Simulation summary

DFT-PBEsol predicts that Sc2HfGa5 in I4mm has a volume of 17 Å3/atom.

DFT-PBEsol predicts that Mo4AuC2As in P-6m2 has an electron-phonon resistivity at 300 K of 79 μΩ·cm.

DFT-r2SCAN gives SrTa2O6 in C2/m (+2.4% shear strain between [100] and [010]) an E_strained − E_unstrained of 1.285 meV/atom and a shearing stress of 1.168 GPa.

PET-MAD-S 1.6 (machine-learned potential) gives Cs2TeI4 in I4/mmm an elastic stiffness constant C44 of 4.68 GPa, a Poisson's ratio from the Hill-averaged bulk and shear moduli of 0.235, an isotropic aggregate VP of 1.811 km s⁻¹, a S-wave velocity of the polycrystalline material of 1.066 km s⁻¹ and a θD from the mean sound velocity of 93.52 K.